We ran LDA on r2SCAN+rVV10 geometries on an unsupported (011) nanosheet comprising 8 cationic layers of m-HfO2 (P21/c) (each face with 3 extra O in peroxide form per 37 Å² surface cell) (remark: not checked against measurements) and found that its unsigned vacuum potential jump ΔV_vac between opposite faces is 0.00 eV.
When a surface Ti atom (bonded to 6 Si, and to C of the adsorbate; 0.1 Å below the adsorbate-free surface's top heavy atom; one of 2 alike) beside reacted CF (split into C (on Si and Ti) and F (on Ti)) on bare C54-TiSi2(001) (coverage 0.64 per nm²) is calculated with r2SCAN+rVV10 (remark: the thin slab distorts; the surface is metastable, as it has a lower form; other products may be lower), the smallest bonded Ti–Si distance is 2.53 Å, the largest bonded Ti–Si distance is 2.85 Å and the titanium–carbon bond distance to the adsorbate is 2.25 Å.
When the reaction Si-O + HBr → Si-Br + H-O of one molecule with one Si-O bond in amorphous MgSiO3 (at one 1.64 Å bond picked for a low transition state, with the attacked Si bonded to 4 O, and the leaving O to 1 Si and 2 Mg at angles of 116° and 134° to the bond) is calculated with PBE0-D3(BJ) on r2SCAN+rVV10 geometries (remark: a learned potential made the glass; the highest of 2 saddles; a higher saddle may lie on the way), the calculated gamma-point energy gap of the simulation cell at the TS geometry is 6.26 eV.
We ran r2SCAN with a full core hole on an O atom (neighbours Ga at 1.85 Å (which has 4 O), In at 2.09 Å (5 O), In at 2.14 Å (5 O)) in amorphous phase of In-Ga-Zn-O with 2:3:1 cation stoichiometry (no defects, quench #7, broadening = 1 eV, energy calibrated to expt. ZnO peak) (remark: not checked against measurements; a learned potential made the glass) and found that its cross section at the 1st of 5 maxima in the O K-edge NEXAFS spectrum is 0.93 Mb, its X-ray absorption cross-section σ at the 2nd of 5 O K-edge peaks is 0.68 Mb, its O K-edge XANES intensity at the top of peak 3 of 5 (as a cross section) is 0.75 Mb, its O K-edge XAS peak cross-section (peak 4 of 5) is 0.44 Mb and its O K-edge XAS peak cross-section (peak 5 of 5) is 0.40 Mb.